Computed values

HISS predicts that AcF2I (space group P-3m1) (-0.8% uniaxial strain along [1-100]) has a computed smallest direct gap of 5.785 eV.
r²SCAN predicts that SrCdZn₂Si₂ (space group No. 164) has an E_form of -0.14 eV/atom.
GGA-PBEsol predicts that Zr₂TaSi₂ (space group No. 127) has a C33 of 241.9 GPa, a C44 of 134.8 GPa, a VRH Poisson's ratio of 0.222, an aggregate compressional wave velocity VP of 6.304 km s⁻¹, a shear sound speed (polycrystalline) of 3.768 km s⁻¹ and a θD^el of 480.8 K.
PET-OMAD-S (machine-learned potential) gives MoW₃Se₁₂ (space group No. 148) a G_VRH of 43.74 GPa, an aggregate Young's modulus Y (VRH) of 110.2 GPa, a max. Γ phonon freq. (computed cell) of 265.2 cm-1, a formation energy referenced to the Im3̄ phases of WSe₃ and MoSe₃ of 0.299 meV/atom, a VRH Poisson's ratio of 0.260 and an aggregate compressional wave velocity VP of 4.209 km s⁻¹.
AM05 predicts that RhPtCuAl (space group Pmmm) has a mean atomic volume of 13.1 A^3/atom.
GGA-PBEsol predicts that W₂Se₅O (space group No. 139) has an E_form of -0.10 eV/atom.
DFT-LDA gives ZnCd₃P₈ (space group No. 1) (remark: doubtful: it includes the strain energy of another functional's geometry) an E_form of -0.13 eV/atom.
HSE gives LuScB₂O₆ (space group No. 148) (remark: doubtful: it includes the strain energy of another functional's geometry) a formation energy referenced to the R3̄c phases of LuBO₃ and ScBO₃ of -2.237 meV/atom.
r²SCAN predicts that SrZn₅ (space group No. 191) has a lowest zone-centre optic mode frequency (negative when imaginary) of 91.93 cm-1.
HISS gives Ti₃Mo (space group No. 71) (in the unit cell of V₃Mo) a computed band gap of 0.00 eV.
DFT-LDA predicts that Cr2IrAu5 (space group I4/mmm) has a magnetic moment per atom of 0.99 μB per atom.
GGA-PBEsol predicts that BaCu2HfS4 (space group I222) has a mean atomic volume of 22.7 A^3/atom.